ωB97X-D3(BJ) gives the gas-phase oxidative addition Ir(MeCp) + HCl → IrH(MeCp)Cl a Hirshfeld charge of Ir in the first reactant of 0.03 e, a Cl–H bond length (reacting bond, second reactant) of 1.28 Å, a Cl–H Mayer bond order in the second reactant (reacting bond) of 0.99 and a Hirshfeld partial charge on the Cl atom of the second reactant of -0.13 e.